When the reaction Ru(hfac)2(CO)2* + O* → Ru(CF3C(O)CC(CF3)O)(hfac)(CO)2* + OH* on Ru(0001) precovered with 5.0 O per nm² (1.59 nm² cell, hfac: hexafluoroacetylacetonate) is calculated with r2SCAN+rVV10//rev-vdW-DF2 (remark: the same calculation in rev-vdW-DF2 missed its lab check on clean surfaces' barriers), the reaction barrier referenced to the separately adsorbed reactants is 2.15 eV.
When S on O's site next to a vacancy of O in monoclinic HfO2 in P21/c (charge +1, spin 1/2, on the O site with 3 Hf at a mean 2.08 Å and the O site with 3 Hf at a mean 2.08 Å, about C1 symmetry, nucleus: O with 4 Hf at 2.10 to 2.29 Å, 2.15 Å from the atom with the most spin) is calculated with hybrid DFT (HSE06), the isotropic ¹⁷O HFCC is -8.29 MHz, the ¹⁷O dipolar hyperfine coupling T (A∥ = a_iso + 2T) is -4.01 MHz, the ¹⁷O quadrupolar coupling constant C_Q is 0.80 MHz, the quadrupole asymmetry parameter is 0.53, the net unpaired spin inside the atomic Voronoi polyhedron is 0.063 electrons and the s-orbital spin population in the atom's PAW sphere is 0.001 electrons.
When the reaction O-AlMeCl* + H2 → O-AlHCl* + CH4 (co-reactant's ligand exchange; following O-H* + AlMe2Cl → O-AlMeCl* + CH4; the grafted Al is bonded to one O and one OH of the surface) on α-cristobalite SiO2(101) surface with 4.9 single silanol groups/nm² (1.63 nm² supercell) is calculated with transition-state theory on rev-vdW-DF2//r2SCAN+rVV10 (remark: r2SCAN+rVV10 missed its lab check on barriers), the log10(r/s⁻¹) per free site from the gas at 1 Torr and 100 °C is -21.8, the log10(r/s⁻¹) per free site from the gas at 1 Torr and 200 °C is -16.5, the log10(r/s⁻¹) per free site from the gas at 1 Torr and 300 °C is -13.0 and the log10(r/s⁻¹) per free site from the gas at 1 Torr and 400 °C is -10.6.
When an O atom (bonded to 1 Ga and 3 Zn; 2.80 Å from the defect) at an O vacancy holding one H (charge +1; as H on metal; the missing O was bonded to 2 Ga and 2 Zn; nearest metals Ga at 2.2 Å, Zn at 2.4 Å, Ga at 2.4 Å, Zn at 2.6 Å and Ga at 3.5 Å) in amorphous Ga-Zn oxide (Ga:Zn = 2:1) is calculated with DFT (r2SCAN) (remark: such values missed their lab check; a learned potential made the glass), the electric quadrupole coupling constant C_Q of the O-17 nucleus is -2.25 MHz and the η (EFG) is 0.71.